Simulation summary

According to r²SCAN+rVV10, the band of the antisymmetric Hf-Cl stretch of Cl bonded to Hf (one mode per cell) at the reacting site after the step N-H* + HfCl4 → N-HfCl3* + HCl on α-cristobalite SiO2(101) with 4.9 NH2 per nm² (1.6 nm² cell) (remark: one of several forms of this termination; the product may have lower forms; less sure, as it couples to atoms that were held) has a share of the named motion in the band of 72 %. At the LAK on r²SCAN geometries level, a Zn atom (bonded to 4 O; 3.04 Å from the defect) at an O vacancy (charge +2; the missing O was bonded to 1 Ga and 2 Zn; nearest metals Ga at 2.0 Å, Ga at 3.0 Å, Zn at 3.0 Å, Zn at 3.0 Å and Ga at 3.1 Å) in amorphous InGaZnO4 (cooled at 270 K/ps) (remark: such values missed their lab check; a learned potential made the glass; includes a lasting rearrangement of the glass) shows a quadrupole coupling C_Q of ⁶⁷Zn of 23.0 MHz. According to r²SCAN-D4//ωB97X-D3(BJ), the reaction of TaBr5 with SiH4 to form Ta(SiH3)Br4 and HBr in the gas phase (remark: not checked against measurements) has an activation enthalpy at 298 K (from separated reactants, singlet path) of 131.7 kJ/mol. At the r²SCAN-D4/SMD//B3LYP-D4 with no outer waters level, the aqueous conversion of [Ru(C4H3O6)(H2O)3] (octahedral, doublet, ligand bound by 1 alcohol O and 2 carboxyl O, protonated at alcohol O) to [Ru(C4H3O6)(H2O)4] (octahedral, doublet, ligand bound by 1 alcohol O and 1 carboxyl O, protonated at alcohol O) (balanced by liquid water; ligand, in any protonation state: L-tartrate) (remark: not checked against measurements) shows a standard Gibbs energy change at 25 °C of 29.4 kJ/mol. According to ωB97M-V//ωB97X-D3(BJ), the homogeneous gas-phase protolytic reaction between InF3 and CH3OH producing In(CH3O)F2 and HF has a reaction enthalpy at 298 K of 24.8 kJ/mol, a Gibbs energy of reaction at 100 °C and 1 bar of 25.1 kJ/mol, a Gibbs energy of reaction at 200 °C and 1 bar of 25.7 kJ/mol, a Gibbs energy of reaction at 300 °C and 1 bar of 26.3 kJ/mol and a Gibbs energy of reaction at 400 °C and 1 bar of 26.8 kJ/mol. According to rev-vdW-DF2, the reaction hfac* + O* → CF3C(O)CC(CF3)O* + OH* on Rh(111) (hfac: hexafluoroacetylacetonate) (remark: this method missed its lab check) has an activation barrier from the separately adsorbed reactants of 1.44 eV. At the r²SCAN level, a Ga atom (bonded to 5 O; 3.53 Å from the defect) at interstitial H (charge -1; as H on metal; nearest metals In at 1.8 Å, Ga at 2.2 Å, Ga at 2.7 Å, Zn at 3.1 Å and In at 3.1 Å) in amorphous In-Ga-Zn oxide (In:Ga:Zn = 1:2:1) (remark: not checked against measurements; a learned potential made the glass; usually not the lowest form at this charge; without the cell's charged background, about 0.2 eV higher per unit of positive charge; with the core hole its sign may differ) shows an initial-state Ga 1s binding-energy shift (relative to its element's mean in the defect-free film) of -0.06 eV and an initial-state Ga 1s binding-energy shift (relative to the same atom without the defect) of -0.02 eV. According to r²SCAN+rVV10//rev-vdW-DF2, the reaction CHCNCH* → CHCNC* + H* on Al/Ir-terminated IrAl(110) (remark: not checked against measurements) has a reaction energy (each species adsorbed separately) of -0.01 eV. According to HSE06-D3(BJ)//r²SCAN+rVV10, the reaction H* + H* → H2(g) (recombinative desorption) at two neighbouring top atoms (N-H and N-H) on H-covered (000-1) surface of AlN (fractional H surface coverage 0.75, slab supercell with 1.00 nm² surface area per side) (remark: not checked against measurements) has a reaction energy (to the separated products) of 5.19 eV. According to r²SCAN, interstitial H near the interface of Al2O3 on 4H-SiC(0001) (3.7 Å into the amorphous Al2O3 from interface 1, the Si face, (0001), of 4H-SiC against Al2O3, bonded to 1 O at charge +1, bonded to 2 Al at charge -1) (remark: one site in one model; one charge is only metastable; its depth differs with its charge; the same calculation in HSE06 missed its lab check) has a transition level above valence band of 4H-SiC (+1/0) of 3.40 eV. At the PBEsol level, magnesium-doped HfO2 in the polar Pca2_1 phase, Mg on 3.12% of cation sites with compensating V_O on 1.56% of O sites ((001) thin film, in-plane biaxial strain -2%, one Hf31MgO63 quasirandom supercell, homogeneous ferroelectric switching with the path passing through the tetragonal polymorph) (remark: not checked against measurements) shows a switching barrier of 64.6 meV per formula unit, an energy of the reversed state relative to the start, with the dopants left in place of 10.8 meV per formula unit and a spontaneous polarization (half the charge switched along c) of 56.1 μC/cm². At the r²SCAN level, Cu vacancy in Cu [Fm-3m] (remark: not checked against measurements) shows a migration volume of 1.8 Å³, a Vineyard attempt frequency of 6.3 THz and a magnitude of the saddle's imaginary frequency of 2.9 THz. At the rev-vdW-DF2//r²SCAN+rVV10 level, the reaction SiMe(NMe2)3 → SiMe(NMe2)2* + NMe2* (SiMe(NMe2)3 = tris(dimethylamino)(methyl)silane) on amorphous Al2O3 with 7.2 OH per nm² (1.11 nm² cell) (remark: not checked against measurements; one patch of a glass that a learned potential made; other bonds change too; the slab has a lower form) shows a reaction energy (from the separated reactants to the adsorbed products) of -1.08 eV. At the r²SCAN level, an O atom (bonded to 2 In and 2 Zn; 3.91 Å from the defect) at interstitial H (charge +1; as a hydroxyl; nearest metals Zn at 2.4 Å, Zn at 2.5 Å, Zn at 2.6 Å, In at 2.7 Å and Zn at 2.8 Å) in indium zinc oxide (amorphous, 1 In per 3 Zn) (remark: not checked against measurements; a learned potential made the glass; includes a lasting rearrangement of the glass; without the cell's charged background, about 0.2 eV higher per unit of positive charge; with the core hole its sign may differ) shows an initial-state O 1s binding-energy shift (relative to its element's mean in the defect-free film) of 0.45 eV and an initial-state O 1s binding-energy shift (relative to the same atom without the defect) of 0.06 eV. According to r²SCAN+rVV10, a bilayer of WSSe (S-W-Se from the bottom) on MoSSe (S-Mo-Se from the bottom) sliding from AbA BaB to AbA CbC stacking (bottom-up stacking notation, uppercase anions, strained into a commensurate 1×1 cell) (remark: not checked against measurements) has a lattice constant of 3.236 Å, a biaxial strain of the MoSSe (S-Mo-Se from the bottom) layer of 0.02 %, a magnitude of the electrostatic potential step across a lone MoSSe layer on this lattice of 0.741 V, a biaxial strain of the WSSe (S-W-Se from the bottom) layer of -0.02 %, a magnitude of the electrostatic potential step across a lone WSSe layer on this lattice of 0.716 V and a change in the electrostatic potential step (vacuum above minus below) of -15.9 mV. According to rev-vdW-DF2, CHCC(O)CHCCC adsorbed on Ir(211) (remark: this method missed its lab check) has a formation energy (against CH4(g), H2O(g) and H2(g)) of 8.48 eV. According to r²SCAN+rVV10, Au on free-standing pristine graphene under +2% biaxial strain (tensile) (as adsorbed) has a Bader charge of Au of -0.07 e, a Hirshfeld moment of Au of 0.77 μB, a net spin moment of 1 μB and a shortest Au-C distance of 2.32 Å. At the RPBE//rev-vdW-DF2 level, the formation of surface-bound C6H6 and H from adsorbed cyclo[CH2CHCHCHCHCH] on Mo(110) (remark: not checked against measurements) shows a reaction energy (each species adsorbed separately) of -0.83 eV. According to ωB97M-V//ωB97X-D3(BJ), the gas-phase dissociation TiCl(OMe)3⁻ → TiCl(OMe)2⁻ + OCH3 (remark: not checked against measurements; a ground state's spin is unsure) has a dissociation energy at 0 K of 4.30 eV. According to HSE06, AlN (wurtzite), In content 8.33% of all cation sites, adjacent basal planes filled in turn by In (fully relaxed Al44In4N48 supercell) (remark: the same calculation in r2SCAN+rVV10 missed its lab check) has an electromechanical coupling kt² of 6.2 %. At the r²SCAN-D4//ωB97X-D3(BJ) level, the gas-phase dissociation GaPhCl2 → GaCl2 + Ph (remark: not checked against measurements) shows a bond dissociation energy at 0 K of 3.41 eV. At the r²SCAN + T-matrix and Boltzmann transport level, substitutional magnesium on the carbon site in 4H-carborundum (4H, C k site, neutral charge state, off-site Mg (interstitial–vacancy-like), defect concentration 1×10²⁰ cm⁻³, directionally averaged) (remark: this method missed its lab check) shows a lattice thermal conductivity at 200 K of 284 W/(m K), a lattice thermal conductivity at 400 K of 120 W/(m K) and a lattice thermal conductivity at 600 K of 82.5 W/(m K). At the transition-state theory on ωB97M-V//r²SCAN+rVV10 level, the reaction N-H* + Hf(OtBu)4 → N-Hf(OtBu)3* + tBuOH (Hf(OtBu)4 = tetrakis(tert-butoxo)hafnium) on amorphous Si3N4 with surface densities of 4.3 NH2 and 4.3 NH per nm² (2.33 nm² slab cell, gas phase at 10 Pa) (remark: r2SCAN+rVV10 missed its lab check on sticking probabilities; its edge-sharing tetrahedra may be unusually reactive; one patch of a glass that a learned potential made; the slab has a lower form) shows a Arrhenius activation energy of the reaction from the adsorbed state (250 °C) of 0.52 eV, a log10 of the rate constant of the reaction from the adsorbed state in s⁻¹ (250 °C) of 8.2, a log10 of the reverse rate constant in s⁻¹ (250 °C) of 8.7 and a log10 of the reaction probability per collision (250 °C) of -0.6. At the ωB97M-V//ωB97X-D3(BJ) level, the NbCl5···SiH3N(CH3)2 reactant complex on the gas-phase ligand-exchange pathway to Nb(N(CH3)2)Cl4 + SiH3Cl (singlet spin state) (remark: not checked against measurements) shows an enthalpy at 298 K relative to the separated reactants of -79.8 kJ/mol. At the LAK + Boltzmann transport with a constant mean free path level, Pt1 Sn4 [No. 68] (r2SCAN-relaxed structure, c < a < b) (remark: not checked against measurements) shows a transverse orbital magnetoresistance Δρ/ρ (averaged over three axes, with field times mean free path at 100 T nm) of 5.3 %, a transverse orbital magnetoresistance Δρ/ρ (averaged over three axes, with field times mean free path at 1000 T nm) of 140 %, a longitudinal orbital magnetoresistance Δρ/ρ (averaged over three axes, with field times mean free path at 100 T nm) of 1.7 % and a longitudinal orbital magnetoresistance Δρ/ρ (averaged over three axes, with field times mean free path at 1000 T nm) of 23 %. According to r²SCAN, diffusion of Ni along the fcc Al Σ5 (210)[001] symmetric tilt GB (remark: this method missed its lab check) has an activation energy including any defect formation (along [001]) of 1.21 eV, an activation energy including any defect formation (along [1-20]) of 1.32 eV, an activation energy in the easiest direction minus the bulk's of -0.54 eV and an activation energy in the easiest direction minus the bulk's, plus the segregation energy of -1.51 eV. At the r²SCAN+rVV10 level, a slab model of the antipolar orthorhombic Pbca HfO2 (211) surface (free-standing, 5 cation layers) (top and bottom surfaces each with 4 H2O added per 89 Å², Miller indices of the 10.0 × 5.2 × 5.0 Å cell) (remark: not checked against measurements; sensitive to the arrangement of H) shows a mean cation Bader charge in cation layer 1 (counted from the face with the higher vacuum level) of 2.66 e, a mean cation Bader charge in cation layer 2 (counted from the face with the higher vacuum level) of 2.66 e, a mean cation Bader charge in cation layer 3 (counted from the face with the higher vacuum level) of 2.66 e, a mean cation Bader charge in cation layer 4 (counted from the face with the higher vacuum level) of 2.66 e and a mean cation Bader charge in cation layer 5 (counted from the face with the higher vacuum level) of 2.66 e. According to r²SCAN + T-matrix and Boltzmann transport, substitutional arsenic on the nitrogen site in c-boron nitride (neutral, defect concentration 1 × 10²⁰ cm⁻³) (remark: this method missed its lab check) has a mean phonon-defect scattering rate (3 THz) of 0.67 ns⁻¹, a mean phonon-defect scattering rate (4 THz) of 2.6 ns⁻¹, a mean phonon-defect scattering rate (6 THz) of 29 ns⁻¹, a mean phonon-defect scattering rate (8 THz) of 380 ns⁻¹, a mean phonon-defect scattering rate (12 THz) of 120 ns⁻¹ and a mean phonon-defect scattering rate (16 THz) of 110 ns⁻¹. At the r²SCAN level, an O atom (bonded to 1 In and 2 Ga at 1.84 to 2.09 Å) in amorphous In-Ga-Zn-O (In:Ga:Zn = 2:2:1) (pristine, quenched model 2) (remark: such values missed their lab check; a learned potential made the glass) shows a quadrupole coupling C_Q of ¹⁷O of 6.11 MHz and a field-gradient asymmetry η of 0.41. At the rev-vdW-DF2 level, Al(C2H5)F2* → AlF2* + C2H5* on Al/Ni-terminated NiAl(110) shows a Al-C distance in the transition state (breaking bond) of 2.80 Å, a magnitude of the transition state's imaginary frequency (rigid slab) of 87 cm-1, a net Bader charge on the adsorbate in the transition state of -0.35 e and a zero-point correction to the forward barrier of -0.03 eV. According to r²SCAN with semicore states, an O atom (bonded to 3 In and 1 Zn at 2.06 to 2.27 Å) in indium zinc oxide (amorphous, 1 In per 1 Zn) (pristine, quenched model 3) (remark: such values missed their lab check; a learned potential made the glass) has a quadrupole coupling C_Q of ¹⁷O of -1.91 MHz. At the PBEsol + dilute-defect thermodynamics level, rhodium on the aluminum site in rhodium aluminide (RhAl) [No. 221] (remark: not checked against measurements) shows an effective (Arrhenius) formation energy at 300 °C (stoichiometric crystal) of 2.29 eV, an effective (Arrhenius) formation energy at 300 °C (0.2 at.% excess Al) of 4.15 eV and an effective (Arrhenius) formation energy at 300 °C (0.2 at.% excess Rh) of 0.37 eV.